Simulation summary

The Y_Pd defect in cubic palladium diselenide (1 of 8 replaced) was studied in HSE06 hybrid DFT, where its density of states within about 0.4 eV of the Fermi energy equals 0.422 states/eV per atom.
Within TM, the V_Mo (q = 0) defect (site 1 of 3) in TaMo2N3 (space group P-31m) (supercell size: 36 atoms) (remark: doubtful: the average over energy may be far from the value at the Fermi level itself, and can even change the other way) is found to have a density of states within about 0.4 eV of the Fermi energy of 0.359 states/eV per atom.
Within r2SCAN+D3(BJ)-ATM, the S_As defect in CuZnAs (space group Cmc21) (1 of 8 replaced) is found to have a density of states within about 0.4 eV of the Fermi energy of 0.156 states/eV per atom.
Ti3VCo4 (space group P4/mmm) was studied in r2SCAN meta-GGA, where its density of states within about 0.4 eV of the Fermi energy equals 0.634 states/eV per atom, its DOS spin polarization near EF equals 66.80 % and its maximum local spin moment equals 1.381 Bohr magnetons.